We ran DFT-PBE on NaFeO2 (space group P3121) and found that its density is 3.37 g/cm3, its formation energy with respect to competing phases is 35 meV/atom and its cohesion energy is 4.55 eV/atom. Measurements on NaFeO2 (phase not stated) find a density of 4.05 g/cm³.
We ran DFT-PBEsol on LiZrPtZn (space group F-43m) and found that its density is 9.61 g/cm3 and its electronic DOS g(EF) is 1.79 per eV per atom.
We ran DFT-PBE on W2Si2N5 (space group P3m1) and found that its total magnetic moment per atom is 0.00 μB/atom.
We ran HSEsol on AlSb (space group F-43m) and found that its computed smallest direct band-gap energy Eg,dir is 2.36 eV, its density is 4.29 g/cm3 and its formation energy with respect to competing phases is -262 meV/atom. When AlSb (F-43m) is measured, the smallest direct gap is 2.3 eV (300 K) and the density is 4.26 g/cm³ (cubic, 298 K).
When ZrTi2B2O (space group Cmmm) is calculated with DFT-PBE, the volume is 11.1 Å³ per atom.
We ran PBE linear response, mean field on KLaRu2O6 (space group R32) (transition: Curie) and found that its mean-field TC from linear-response exchange parameters is 257 K.
We ran DFT-PBE on Li2Nb3B4O3 (space group P-3m1) and found that its maximum atomic magnetic moment μ_max is 0.23 μ_B, its volume magnetization μ0M is 0.02 T, its spin polarization ratio at the Fermi energy (absolute value) is 22 % and its magnetic energy difference ΔE = E_other − EFM (lowest-energy other order) is 0.0 meV per magnetic atom.
We ran a test of r2SCAN's magnetic order (no splitting calculated) on Fe2TiS4 (space group I-42m) and found that its mean altermagnetic spin-splitting energy calculated with the HSE06 hybrid functional is 0.000 eV.
When AcMg2InSe5 (space group Cmc21) is calculated with r2SCAN+rVV10, the shear modulus G is 29.7 GPa and the tensile modulus is 76.2 GPa.
When LiSr2AlGe2 (space group P-6m2) is calculated with DFT (r2SCAN), the density is 3.85 g/cm3, the cohesion energy is 3.26 eV/atom and the electronic DOS g(EF) is 0.43 per eV per atom.
When Li3FeN2 (lithium iron nitride) (space group I-42d) is calculated with r2SCAN+rVV10, the computed E_gap is 1.56 eV.
When Eu3SbBr3 (space group Pm-3m) is calculated with DFT (r2SCAN), the total magnetic moment per atom is 3.00 μB/atom.
We ran DFT-PBE on V6AlP (space group F4_132) and found that its ΔEf is -0.39 eV/atom.
We ran DFT (r2SCAN) on Li8Sr2Ga9 (space group R3) and found that its total magnetic moment per atom is 0.00 μB/atom.
We ran DFT-PBE on KTe (space group P-62m) and found that its total magnetic moment per atom is 0.00 μB/atom.
When Rb2NaIrBr6 (space group Fm-3m) (no spin) is calculated with DFT (r2SCAN), the density is 4.64 g/cm3 and the cohesion energy is 3.07 eV/atom.